According to rev-vdW-DF2, CH$_2$CH(O)CHC* + O* → CHCH(O)CHC* + OH* on Ir(111) (remark: this method missed its lab check; a much lower path may exist) has a reaction barrier referenced to the separately adsorbed reactants of 1.50 eV.